Computed values

| formula | system | functional | remark | result |
|---|---|---|---|---|
| Ba2TiO4(001)/Zr3GeO8(101) interface | - | r2SCAN+rVV10 | - | work of separation 1.54 J/m^2; shortest interatomic distance across the interface 2.02 angstrom; interface dipole (ID) -1.87 eV |
| ZnTe(110)/c-BN(110) interface | - | r2SCAN+rVV10 | - | work of separation 0.27 J/m^2; shortest interatomic distance across the interface 3.11 angstrom; interface dipole (ID) -0.36 eV |
| Y0.5Bi0.5Sc0.75In0.25O3/LaAlxIn1−xO3 (x = 0.5) heterostructure (substrate: Y0.5Bi0.5Sc0.75In0.25O3(001)) | - | a dielectric-dependent hybrid + SOC | - | valence band lineup (Y0.5Bi0.5Sc0.75In0.25O3 measured from LaAl0.5In0.5O3) 0.823 eV; computed Eg(Y0.5Bi0.5Sc0.75In0.25O3) 4.150 eV; computed Eg(LaAl0.5In0.5O3) 6.142 eV |
| gallium replacing silicon at the interface between Er3Si5(0001) and Si(111) | 1.3×10¹⁴/cm² | r2SCAN meta-GGA | a nearly equal site gives another shift; an idealized interface; this method failed its lab check | energy change on moving the impurity from the main interface site to a substitutional site in the silicon interior 0.84 eV; energy for Si-site substitution in the sixth atomic plane of Si with respect to the main interfacial site 0.67 eV; dopant energy on the Si lattice site in the third Si atomic layer from the interface, relative to the primary interface site 0.37 eV; relative energy (Si site in the 2nd Si atomic layer vs. main interface site) 0.00 eV; total energy with the impurity replacing Si in the first atomic layer of Si minus that with it at the main interface site 0.19 eV; relative energy of the interface interstitial (main interface site as zero) 0.34 eV |
| ZrTe5(010)/TaB(010) interface | - | r2SCAN+rVV10 | - | work of separation 0.54 J/m^2; shortest interatomic distance across the interface 2.20 angstrom; work function difference (ZrTe5 minus TaB) -0.13 eV |
| ZrSeS/MoxW1−xSe2 (x = 0.75) bilayer | - | HSE06 with r2SCAN's spin-orbit shift | - | computed Eg(Mo0.75W0.25Se2) 1.776 eV; computed Eg(ZrSeS) 1.376 eV |
| Pm-3m PrMg(100) on F-43m TiNiSn(100) | - | r2SCAN+rVV10 | - | shortest interatomic distance across the interface 2.63 angstrom; interface dipole (ID) -1.27 eV |
| Cu(111)/1L Bi2Se3 junction | - | r2SCAN+rVV10 with HSE06 band edges | this method failed a lab check: a barrier's change between two contacts, against spectra | barrier height ΦBp 1.805 eV |
| BaZnO2(10-10)/Ca3SiO(110) interface | - | r2SCAN+rVV10 | - | work of separation 2.02 J/m^2; shortest interatomic distance across the interface 2.02 angstrom; interface dipole (ID) 0.08 eV |
| Ca in Cu | - | r2SCAN meta-GGA | - | dγ_SF/dc -4.322 mJ/m² per at.%; SFE of the pure metal 51.074 mJ/m²; solute relaxation volume 14.247 Å³ |
| interface between crystalline W3Al and a-ZrO2, interfacial oxygen 2 nm⁻² | - | r2SCAN meta-GGA | a learned potential made the glass; this method failed its lab check | metal gate effective work function 3.988 eV |
| Ti2AlN/AlGaN2(10-10) | - | r2SCAN with HSE06 band edges | this method failed its lab check | barrier height ΦBn 1.58 eV; barrier height ΦBp 2.60 eV |
| As2Te3(100)/CaF2(111) interface | - | r2SCAN+rVV10 | - | work of separation 0.18 J/m^2; shortest interatomic distance across the interface 3.07 angstrom; interface dipole (ID) -0.08 eV |
| Rh(111)/Pd2Si(0001) stack | - | r2SCAN+rVV10 | this method failed its lab check | work of separation 3.62 J/m^2; adhesion work (no more than twice the surface energy of the metal) 3.62 J/m^2; equilibrium wetting angle θeq 69 degrees |
| amorphous BeZrO3 on GaN | - | r2SCAN meta-GGA | a learned potential made the glass | density of the insulating layer 4.418 g/cm3; ion-clamped dielectric constant of the insulator 3.886 |
| ThTe2 homobilayer | - | r2SCAN+rVV10 | this method failed a lab check: work of separation | work of separation 0.229 J/m^2 |